Simulation summary

HSE06 ΔSCF on r²SCAN geometries run on amorphous InGaZnO4, O atom (neighbours Ga at 1.85 Å (which has 4 O), Ga at 1.86 Å (4 O), Zn at 2.00 Å (4 O); 2.83 Å from the defect) at an O vacancy (charge +2; the missing O was bonded to 1 In and 2 Ga; nearest metals In at 2.1 Å, Ga at 2.6 Å, Ga at 2.7 Å, Ga at 2.8 Å and Zn at 3.0 Å) (remark: not checked against measurements; a learned potential made the glass; includes a lasting rearrangement of the glass; without the cell's charged background, about 0.2 eV higher per unit of positive charge) finished: O 1s core-level binding energy shift relative to the O average in the defect-free film = 0.45 eV